DFT results

intermediate of the gas-phase ligand exchange Rh(C2H4)2(acac) + AlCl3 → Rh(C2H4)2Cl + Al(acac)Cl2, singlet, with both the old and the new bonds; acac: acetylacetonate by r2SCAN-D4//ωB97X-D3(BJ) (remark: not checked against measurements) => enthalpy at 298 K relative to the separated reactants -136.6 kJ/mol
OH-terminated α-cristobalite SiO₂(101) with 4.9 single Si-OH groups per nm², band of the Ti-O stretch of O bonded to Hf and Ti (one mode per cell) at the reacting site after the step Hf-O-H* + Ti(OMe)4 → Hf-O-Ti(OMe)3* + MeOH (earlier: HfCl4 binds at O-H and loses Cl as HCl, then H2O replaces the grafted group's Cl with OH, releasing HCl (three times)), cell area 1.6 nm² by rev-vdW-DF2 (remark: not checked against measurements; the product may have lower forms; less sure, as it couples to atoms that were held) => infrared intensity (per cell, field normal to the surface) 190 km/mol
hydroxylated α-Al2O3(1-102), with 4.1 terminal OH and 4.1 bridging OH per nm², after replacing 8.2 OH per nm² by Cl, 1.22 nm² surface cell by r2SCAN+rVV10 (remark: a rebuilt layer, which a real surface needn't reach; the starting surface has a lower form) => highest occupied level of the slab's upper half (relative to vacuum) -8.11 eV, lowest unoccupied level of the slab's upper half (relative to vacuum) -2.71 eV
rock-salt MgO, B–Ti complex (B_Mg–Ti_Mg), energetically preferred configuration in each charge state by r2SCAN (remark: not checked against measurements) => relaxation volume (charge +1, Fermi level at the valence band top) 6.6 Å³, relaxation volume (charge +1, Fermi level at the conduction band bottom) 16.4 Å³
beta-Si₃N₄ (No. 176), Ge–Mg complex (Ge_Si–Mg_Si), charge -1, spin 1/2, about Cs symmetry, nucleus: Si with 4 N at 1.73 to 1.74 Å, 3.31 Å from the atom with the most spin, mean of 2 alike by PBEsol on HSE06 geometries => net spin on the atom (in its Voronoi cell) 0.001 electrons
anatase TiO₂ (No. 141), substitutional Bi on the Ti site (Bi_Ti), charge 0, spin 1/2, about D2d symmetry, nucleus: Ti with 6 O at 1.93 to 1.97 Å, 3.17 Å from the atom with the most spin, mean of 4 alike by DD-PBE0 on HSE06 geometries (remark: this charge is never the stable one) => isotropic ⁴⁷Ti hyperfine coupling a 2.21 MHz, axial ⁴⁷Ti hyperfine coupling b (A∥ = a + 2b) 0.36 MHz, quadrupole coupling eQVzz/h of ⁴⁷Ti 15.3 MHz, net spin on the atom (in its Voronoi cell) 0.015 electrons
zirconium nitride (ZrN) (No. 225), Sb in an interstitial position (Sbᵢ) by RPBE on r2SCAN geometries (remark: not checked against measurements; it pushes an atom of N off its site) => solution energy (against bulk Sb) 11.47 eV
the reaction Al(CH3CH(CH2)CH3)2(Cp)* → Al(CH3CH(CH2)CH3)2* + (Cp)* on Al/Cu-terminated η2-CuAl(001) (axes b < c < a) by rev-vdW-DF2 (remark: this method puts whole depositions too far uphill; an adsorbate's ring lies on the surface, and has nearly left its metal) => reaction energy (each species adsorbed separately) -0.32 eV
monoclinic HfO₂(001) after amination, bearing bridging NH₂ at 3.8 nm⁻² and bridging OH at 3.8 nm⁻², band of the antisymmetric N-H stretch of weakly hydrogen-bonded NH2 bonded to two Hf (2 modes per cell) at the reacting site after the step N-H* + HfCl4 → N-HfCl3* + HCl, cell area 1.1 nm² by PBEsol (remark: the product may have lower forms) => mean length of the stretching bonds 1.027 Å
bare Ge(111)-(2×2) with adatoms and rest atoms, with adsorbed O₃, molecular adsorption, coverage 0.60 nm⁻² by r2SCAN+rVV10 (remark: this method missed its lab check; at best metastable, as a reacted form is lower in r2SCAN+rVV10; a bond of the surface opens) => adsorption energy (negative if bound) -2.92 eV
adsorbate-free Rh(111), band of the C-H stretch of CH3 bonded to C (the lower in wavenumber of 2 such; one mode per cell) at the reacting site before the step Et* + H* → C2H6 (earlier: C2H6 dissociates at a bond to H), cell area 1.0 nm² by r2SCAN+rVV10 (remark: not checked against measurements) => infrared intensity (per cell, field normal to the surface) 16 km/mol
SiHI₂ adsorbed on the Si-terminated (011) surface of MnP-type RhSi (axes b < a < c) with 8.2 I per nm² adsorbed beforehand, surface cell area 1.58 nm² by rev-vdW-DF2 (remark: this method missed its lab check on clean surfaces; the layer rearranges into a higher form than its reference, and a lower one may exist; an adsorbed state may be short-lived) => change in adsorption energy from the clean surface (positive if weaker) 2.59 eV
molybdenite (MoS₂) (No. 194), Se–Ti complex (Se_S–Ti_Mo), 2H polytype, at the measured lattice, charge -2, atom: Se with 1 Ti at 2.52 Å, 2 Mo at 2.52 Å and 7 S at 3.18 to 3.22 Å, part of the defect by r2SCAN => Bader charge of Se (ground state) -0.55 e
ligand-exchange pathway from WBr₅ + AlI₃ to WBr₄I + AlBrI₂ in the gas phase by ωB97X-D3(BJ) => W-I distance (new bond in the first product) 2.56 Å, W-I Mayer bond order (new bond in the first product) 1.30, Hirshfeld charge on the W in the first product 0.35 e, Al-Br distance (new bond in the second product) 2.23 Å, Al-Br Mayer bond order (new bond in the second product) 1.26, Hirshfeld charge on the Al in the second product 0.38 e
gas-phase dissociation Cu(nacnac)(N2)⁺ → Cu(nacnac) + N2⁺, nacnac: N,N'-dimethyl-2,4-pentanediiminato by ωB97M-V//ωB97X-D3(BJ) (remark: not checked against measurements) => dissociation energy at 0 K 9.93 eV
Mo at the Ir(111)/TaN(0001) coincidence interface with Ta-terminated WC-type TaN, 1 solute per 1.02 nm², 16:13 surface unit cell match, twist angle 13.9°, TaN strain 2.7% and 2.7% by PBEsol (remark: not checked against measurements; an idealized interface, with no sites tried inside the TaN) => segregation energy from a substitutional site in bulk Ir (negative if bound) (most stable site) 0.13 eV